## hydroxylated α-cristobalite SiO2(101) (single silanols, 4.9 OH/nm²), band of the bend of CH bonded to two C and Hf (mixed with the C-C stretch of CH bonded to two C and Hf; the 3rd highest in wavenumber of 6 such; 4 modes per cell) at the reacting site after the step O-H* + HfCp2Cl2 → O-Hf(C5H5)2Cl* + HCl, A_cell = 1.6 nm²
DFT-PBEsol results
remark: not checked against measurements; the product may have lower forms
IR band intensity per simulation cell (electric field along the surface normal): 5.6 km/mol

## amorphous InGaZnO4 with a surface OH density of 6.9 nm⁻², band of the Ti-O stretch of O bonded to Ga and Ti (one mode per cell) at the reacting site after the step O-H* + TiCl4 → O-TiCl3* + HCl, A_cell = 1.2 nm²
rev-vdW-DF2 results
remark: not checked against measurements; one small patch, and a learned potential made the glass; the product may have lower forms
IR band intensity per simulation cell (electric field along the surface normal): 83 km/mol

## β-Si3N4(0001) with NH2 and NH coverages of 6.0 and 6.0 nm⁻², band of the antisymmetric Si-N stretch of NH2 bonded to two Si (one mode per cell) at the reacting site after the step N-H* + MoF6 → N-MoF5* + HF, A_cell = 1.5 nm²
DFT-PBEsol results
remark: not checked against measurements; other bonds also changed, which the equation doesn't show; the product may have lower forms; less sure, as it couples to atoms that were held; rough, from few k-points
in-plane IR intensity per cell (x + y): 200 km/mol

## Ru(0001) (clean), band of the C-C stretch of CH3 bonded to C (2 modes per cell) at the reacting site before the step ZnEt* → Zn* + Et* (earlier: ZnEt2 dissociates at its bond to Et), A_cell = 1.0 nm²
r2SCAN+rVV10 results
remark: not checked against measurements
IR band intensity per simulation cell (electric field along the surface normal): 2.0 km/mol

## Si(110) slab with H atoms on the remaining surface sites, band of the symmetric stretch of H bonded to two Si (one mode per cell) at the reacting site after the step Si2H5* → SiH* + SiH4(g) (at two bonded surface atoms (Si-Si2H5 and Si-H)), A_cell = 1.3 nm²
rev-vdW-DF2 results
remark: not checked against measurements; the product may have lower forms
IR band intensity per simulation cell (electric field along the surface normal): 1.2 km/mol

## Si0.5Ge0.5(100), with OH on each dimer's Si and H on its Ge, on alternate sides of the row, band of the O-H stretch of weakly hydrogen-bonded OH bonded to Si (2 modes per cell) at the reacting site after the step O-H* + HfCl4 → O-HfCl3* + HCl, A_cell = 1.2 nm²
rev-vdW-DF2 results
remark: not checked against measurements; one random arrangement of the alloy; the product may have lower forms
IR band intensity per simulation cell (electric field along the surface normal): 67 km/mol

## (10-10) surface of AlN with one OH group bonded to each outermost aluminum and one hydrogen atom to each outermost nitrogen, band of the O-H stretch of weakly hydrogen-bonded OH bonded to Al (3 modes per cell) at the reacting site before the step O-H* + Hf(NMe2)4 → O-Hf(NMe2)3* + HNMe2, A_cell = 0.9 nm²
rev-vdW-DF2 results
remark: not checked against measurements
IR band intensity per simulation cell (electric field along the surface normal): 38 km/mol

## Mo(110) (clean), band of the antisymmetric Mo-N stretch of N bonded to two C and two Mo (mixed with the skeletal bend at N bonded to two C and two Mo; one mode per cell) at the reacting site before the step NMe2* → NMe* + CH3* (earlier: NMe2 is adsorbed alone), A_cell = 1.1 nm²
DFT-PBEsol results
remark: not checked against measurements
IR band intensity per simulation cell (electric field along the surface normal): 0.0 km/mol

## OH-covered monoclinic HfO2(-111) (2.3 terminal OH nm⁻², 2.3 bridging OH nm⁻²), band of the symmetric Mo-F stretch of F bonded to Mo (one mode per cell) at the reacting site after the step O-MoF5* + H2O → O-MoF4(OH)* + HF (earlier: MoF6 binds at O-H and loses F as HF), A_cell = 1.3 nm²
rev-vdW-DF2 results
remark: not checked against measurements; other bonds also changed, which the equation doesn't show; the product may have lower forms
IR band intensity per simulation cell (electric field along the surface normal): 75 km/mol